Computed values

At the DFT-LDA level, a neutral Al-on-Y antisite in YScAlN₃ (P3m1) (24-site supercell, all Δμ = 0 relative to the elemental phases) (remark: doubtful: it includes the strain energy of another functional's geometry) shows a defect formation energy of 1.77 eV.

At the PBE+D3(BJ) level, Mg3CdH2F6 (C2/m) shows an average electron effective mass of 1.46 mₑ.